Task: estimate the HSE06@PBE result for orthorhombic ordered Ga₀.₇₅Al₀.₂₅Sb (Pmm2) (+1.5% uniaxial strain along [010]).
Answer: calculated bandgap energy 0.8 eV

Task: estimate the DFT (LDA) result for FeSi-type GeRu.
Answer: density 10.45 g cm⁻³, average distance from each atom to its closest neighbor 2.430 angstrom, lattice parameter a 4.797 angstrom and average distance from the Ru site to its 13 nearest neighbors 2.744 angstrom
In experiments on it, a = 4.85 Å (cubic).

Q: What does BLYP+D3 give for orthorhombic CuNa₂P (Cmcm) (+2.4% uniaxial strain along [100])?
A: The reciprocal of the direction-averaged inverse hole effective mass is 0.629 m0.

Task: estimate the DFT (LDA) result for orthorhombic Ag₂AuIn₃ (Amm2).
Answer: density of states N(E) averaged over approximately E_F ± 0.2 eV 0.294 states/eV per atom

Task: estimate the SevenNet-0+D3(BJ) (machine-learned potential) result for tetragonal ordered Hf₀.₅Zr₀.₅S₂ (I4₁/a).
Answer: formation energy per atom -1.5 eV per atom

Task: estimate the DFT-PBEsol result for orthorhombic sodium iron trifluoride (Cmcm).
Answer: calculated bandgap energy 0.0 eV

Q: What does GLLB-SC give for hexagonal boron nitride (P-6m2) (+3% biaxial strain in the (0001) plane) (remark: doubtful)?
A: The reciprocal of the direction-averaged inverse hole effective mass is 1.597 m0.

Task: estimate the DFT-PBEsol result for tetragonal InTe₅Tl (I-4) (I-4 order with 33% unlike pairs).
Answer: total energy minus that of the I-4 configuration in which 100% of pairs are unlike -1.425 meV atom⁻¹